DFT results

With r²SCAN with spin–orbit coupling, we obtain for conduction electrons in MgCdO₂ (space group R3̄m) a Seebeck coefficient α for a doping density of 1e+18/cm³ at 300 K of -320 μV K⁻¹, a Seebeck coefficient α for a doping density of 1e+19/cm³ at 300 K of -141 μV K⁻¹ and a Seebeck coefficient α for a doping density of 1e+20/cm³ at 300 K of -38 μV K⁻¹.

With r²SCAN with spin–orbit coupling, we obtain for holes in Ti₂GeO₆ (space group Ibam) (remark: The holes are so heavy that they may hop rather than move in bands, which the calculation assumes) a Seebeck coefficient α for a doping density of 1e+18/cm³ at 300 K of 750 μV K⁻¹, a Seebeck coefficient α for a doping density of 1e+19/cm³ at 300 K of 552 μV K⁻¹, a Seebeck coefficient α for a doping density of 1e+20/cm³ at 300 K of 355 μV K⁻¹ and a Seebeck coefficient α for a doping density of 1e+21/cm³ at 300 K of 168 μV K⁻¹.

Calculations on conduction electrons in zincite (zinc oxide) with r²SCAN with spin–orbit coupling yield a Seebeck coefficient α for a doping density of 1e+18/cm³ at 300 K of -286 μV K⁻¹, a Seebeck coefficient α for a doping density of 1e+19/cm³ at 300 K of -116 μV K⁻¹ and a Seebeck coefficient α for a doping density of 1e+20/cm³ at 300 K of -32 μV K⁻¹.

Calculations on electrons in BiScO4 (space group P2/c) with HSE06 with spin–orbit coupling yield a Seebeck coefficient α for a doping density of 1e+18/cm³ at 300 K of -389 μV K⁻¹, a Seebeck coefficient α for a doping density of 1e+19/cm³ at 300 K of -200 μV K⁻¹, a Seebeck coefficient α for a doping density of 1e+20/cm³ at 300 K of -67 μV K⁻¹ and a Seebeck coefficient α for a doping density of 1e+21/cm³ at 300 K of -33 μV K⁻¹.

With r²SCAN with spin–orbit coupling, we obtain for conduction electrons in LiSr₃NbO₆ (space group R3̄c) a Seebeck coefficient α for a doping density of 1e+18/cm³ at 300 K of -670 μV K⁻¹, a Seebeck coefficient α for a doping density of 1e+19/cm³ at 300 K of -472 μV K⁻¹, a Seebeck coefficient α for a doping density of 1e+20/cm³ at 300 K of -279 μV K⁻¹ and a Seebeck coefficient α for a doping density of 1e+21/cm³ at 300 K of -111 μV K⁻¹.

Calculations on conduction electrons in GeAsP (space group P2₁) with r²SCAN with spin–orbit coupling (remark: The undoped crystal's own electrons and holes change the coefficient by 10 μV/K or more up to 10¹⁸ per cm³ at 900 K, and the second set's often at heavier doping and lower temperature too. Those values hang on the gap, and on giving electrons and holes the same relaxation time. r2SCAN usually makes a gap too narrow. HSE06 gives these bands a gap of 1.42 eV) yield a Seebeck coefficient α for a doping density of 1e+18/cm³ at 300 K of -441 μV K⁻¹, a Seebeck coefficient α for a doping density of 1e+19/cm³ at 300 K of -251 μV K⁻¹, a Seebeck coefficient α for a doping density of 1e+20/cm³ at 300 K of -96 μV K⁻¹ and a Seebeck coefficient α for a doping density of 1e+21/cm³ at 300 K of -33 μV K⁻¹.

Calculations on holes in NaInS2 (space group R-3m) with HSE06 with spin–orbit coupling yield a Seebeck coefficient α for a doping density of 1e+18/cm³ at 300 K of 693 μV K⁻¹, a Seebeck coefficient α for a doping density of 1e+19/cm³ at 300 K of 495 μV K⁻¹, a Seebeck coefficient α for a doping density of 1e+20/cm³ at 300 K of 299 μV K⁻¹ and a Seebeck coefficient α for a doping density of 1e+21/cm³ at 300 K of 121 μV K⁻¹.

Calculations on holes in NbO2 (space group P21/c) with r²SCAN with spin–orbit coupling (remark: The undoped crystal's own electrons and holes change the coefficient by 10 μV/K or more up to 10¹⁸ per cm³ at 300 K, up to 10²⁰ at 600 K and up to 10²¹ at 900 K, and the second set's often at heavier doping and lower temperature too. Those values, of which some even have their sign reversed, hang on the gap, and on giving electrons and holes the same relaxation time. r2SCAN usually makes a gap too narrow. HSE06 gives these bands a gap of 0.99 eV) yield a Seebeck coefficient α for a doping density of 1e+18/cm³ at 300 K of 454 μV K⁻¹, a Seebeck coefficient α for a doping density of 1e+19/cm³ at 300 K of 516 μV K⁻¹, a Seebeck coefficient α for a doping density of 1e+20/cm³ at 300 K of 326 μV K⁻¹ and a Seebeck coefficient α for a doping density of 1e+21/cm³ at 300 K of 153 μV K⁻¹.

Calculations on holes in DyBi₂O₄Cl (space group P4/mmm) with DFT-HSE06 yield a Seebeck coefficient α for a doping density of 1e+18/cm³ at 300 K of 563 μV K⁻¹, a Seebeck coefficient α for a doping density of 1e+19/cm³ at 300 K of 366 μV K⁻¹, a Seebeck coefficient α for a doping density of 1e+20/cm³ at 300 K of 180 μV K⁻¹ and a Seebeck coefficient α for a doping density of 1e+21/cm³ at 300 K of 65 μV K⁻¹.

With HSE06 with spin–orbit coupling, we obtain for holes in BiGaS3 (space group Ama2) a Seebeck coefficient α for a doping density of 1e+18/cm³ at 300 K of 614 μV K⁻¹, a Seebeck coefficient α for a doping density of 1e+19/cm³ at 300 K of 418 μV K⁻¹, a Seebeck coefficient α for a doping density of 1e+20/cm³ at 300 K of 231 μV K⁻¹ and a Seebeck coefficient α for a doping density of 1e+21/cm³ at 300 K of 79 μV K⁻¹.

With HSE06 with spin–orbit coupling, we obtain for holes in cubic pyrochlore silver antimonate (remark: The holes are so heavy that they may hop rather than move in bands, which the calculation assumes) a Seebeck coefficient α for a doping density of 1e+18/cm³ at 300 K of 775 μV K⁻¹, a Seebeck coefficient α for a doping density of 1e+19/cm³ at 300 K of 577 μV K⁻¹, a Seebeck coefficient α for a doping density of 1e+20/cm³ at 300 K of 384 μV K⁻¹ and a Seebeck coefficient α for a doping density of 1e+21/cm³ at 300 K of 219 μV K⁻¹.

Calculations on holes in Sr2CaS3 (space group P-3m1) with HSE06 with spin–orbit coupling yield a Seebeck coefficient α for a doping density of 1e+18/cm³ at 300 K of 525 μV K⁻¹, a Seebeck coefficient α for a doping density of 1e+19/cm³ at 300 K of 330 μV K⁻¹, a Seebeck coefficient α for a doping density of 1e+20/cm³ at 300 K of 157 μV K⁻¹ and a Seebeck coefficient α for a doping density of 1e+21/cm³ at 300 K of 54 μV K⁻¹.

Calculations on holes in kieserite-type MgSeO₄·H₂O (space group C2/c) with HSE06 with spin–orbit coupling yield a Seebeck coefficient α for a doping density of 1e+18/cm³ at 300 K of 651 μV K⁻¹, a Seebeck coefficient α for a doping density of 1e+19/cm³ at 300 K of 453 μV K⁻¹, a Seebeck coefficient α for a doping density of 1e+20/cm³ at 300 K of 262 μV K⁻¹ and a Seebeck coefficient α for a doping density of 1e+21/cm³ at 300 K of 113 μV K⁻¹.

Calculations on holes in cadmium stannate (space group Pbam) with r²SCAN with spin–orbit coupling (remark: The undoped crystal's own electrons and holes change the coefficient by 10 μV/K or more up to 10¹⁸ per cm³ at 900 K, and the second set's often at heavier doping and lower temperature too. Those values hang on the gap, and on giving electrons and holes the same relaxation time. r2SCAN usually makes a gap too narrow. HSE06 gives these bands a gap of 2.05 eV) yield a Seebeck coefficient α for a doping density of 1e+18/cm³ at 300 K of 746 μV K⁻¹, a Seebeck coefficient α for a doping density of 1e+19/cm³ at 300 K of 548 μV K⁻¹, a Seebeck coefficient α for a doping density of 1e+20/cm³ at 300 K of 350 μV K⁻¹ and a Seebeck coefficient α for a doping density of 1e+21/cm³ at 300 K of 157 μV K⁻¹.

Calculations on electrons in SrZnO2 (space group P3121) with HSE06 with spin–orbit coupling yield a Seebeck coefficient α for a doping density of 1e+18/cm³ at 300 K of -368 μV K⁻¹, a Seebeck coefficient α for a doping density of 1e+19/cm³ at 300 K of -181 μV K⁻¹ and a Seebeck coefficient α for a doping density of 1e+20/cm³ at 300 K of -53 μV K⁻¹.

With r²SCAN with spin–orbit coupling, we obtain for holes in BaCaGeS₄ (space group P2₁/m) a Seebeck coefficient α for a doping density of 1e+18/cm³ at 300 K of 567 μV K⁻¹, a Seebeck coefficient α for a doping density of 1e+19/cm³ at 300 K of 371 μV K⁻¹, a Seebeck coefficient α for a doping density of 1e+20/cm³ at 300 K of 191 μV K⁻¹ and a Seebeck coefficient α for a doping density of 1e+21/cm³ at 300 K of 44 μV K⁻¹.

With r²SCAN with spin–orbit coupling, we obtain for holes in Y₄Si₂O₇S₃ (space group I4₁/amd) (remark: The holes are so heavy that they may hop rather than move in bands, which the calculation assumes) a Seebeck coefficient α for a doping density of 1e+18/cm³ at 300 K of 656 μV K⁻¹, a Seebeck coefficient α for a doping density of 1e+19/cm³ at 300 K of 458 μV K⁻¹, a Seebeck coefficient α for a doping density of 1e+20/cm³ at 300 K of 266 μV K⁻¹ and a Seebeck coefficient α for a doping density of 1e+21/cm³ at 300 K of 90 μV K⁻¹.

With HSE06 with spin–orbit coupling, we obtain for holes in Li2ZnSnSe4 (space group Pc) a Seebeck coefficient α for a doping density of 1e+18/cm³ at 300 K of 495 μV K⁻¹, a Seebeck coefficient α for a doping density of 1e+19/cm³ at 300 K of 304 μV K⁻¹, a Seebeck coefficient α for a doping density of 1e+20/cm³ at 300 K of 151 μV K⁻¹ and a Seebeck coefficient α for a doping density of 1e+21/cm³ at 300 K of 43 μV K⁻¹.

Calculations on holes in CuCd₂InS₄ (space group I4̄2m) with HSE06 with spin–orbit coupling yield a Seebeck coefficient α for a doping density of 1e+18/cm³ at 300 K of 618 μV K⁻¹, a Seebeck coefficient α for a doping density of 1e+19/cm³ at 300 K of 421 μV K⁻¹, a Seebeck coefficient α for a doping density of 1e+20/cm³ at 300 K of 230 μV K⁻¹ and a Seebeck coefficient α for a doping density of 1e+21/cm³ at 300 K of 75 μV K⁻¹.

With HSE06 with spin–orbit coupling, we obtain for holes in IrSbP (space group P2₁/c) a Seebeck coefficient α for a doping density of 1e+18/cm³ at 300 K of 497 μV K⁻¹, a Seebeck coefficient α for a doping density of 1e+19/cm³ at 300 K of 306 μV K⁻¹, a Seebeck coefficient α for a doping density of 1e+20/cm³ at 300 K of 147 μV K⁻¹ and a Seebeck coefficient α for a doping density of 1e+21/cm³ at 300 K of 46 μV K⁻¹.

With HSE06 with spin–orbit coupling, we obtain for electrons in BaAgSeF (space group P4/nmm) a Seebeck coefficient α for a doping density of 1e+18/cm³ at 300 K of -350 μV K⁻¹, a Seebeck coefficient α for a doping density of 1e+19/cm³ at 300 K of -166 μV K⁻¹ and a Seebeck coefficient α for a doping density of 1e+20/cm³ at 300 K of -48 μV K⁻¹.

Calculations on conduction electrons in CaMg(PO₄)F (space group C2/c) with r²SCAN with spin–orbit coupling yield a Seebeck coefficient α for a doping density of 1e+18/cm³ at 300 K of -407 μV K⁻¹, a Seebeck coefficient α for a doping density of 1e+19/cm³ at 300 K of -216 μV K⁻¹ and a Seebeck coefficient α for a doping density of 1e+20/cm³ at 300 K of -70 μV K⁻¹.

With HSE06 with spin–orbit coupling, we obtain for holes in Ba₃In₂WO₉ (space group P3̄m1) a Seebeck coefficient α for a doping density of 1e+18/cm³ at 300 K of 668 μV K⁻¹, a Seebeck coefficient α for a doping density of 1e+19/cm³ at 300 K of 471 μV K⁻¹, a Seebeck coefficient α for a doping density of 1e+20/cm³ at 300 K of 288 μV K⁻¹ and a Seebeck coefficient α for a doping density of 1e+21/cm³ at 300 K of 151 μV K⁻¹.

With HSE06 with spin–orbit coupling, we obtain for holes in copper vanadium selenide (space group P4̄3m) a Seebeck coefficient α for a doping density of 1e+18/cm³ at 300 K of 525 μV K⁻¹, a Seebeck coefficient α for a doping density of 1e+19/cm³ at 300 K of 330 μV K⁻¹, a Seebeck coefficient α for a doping density of 1e+20/cm³ at 300 K of 160 μV K⁻¹ and a Seebeck coefficient α for a doping density of 1e+21/cm³ at 300 K of 62 μV K⁻¹.